Q: What does r²SCAN give for Li7N2F (space group P63mc)?
A: The calculated E_gap is 0.95 eV.

Q: What does r²SCAN+U+rVV10 give for monoclinic Rb2CrTiCl6 (space group C2/c)?
A: The ρ_calc is 3.06 g/cm³.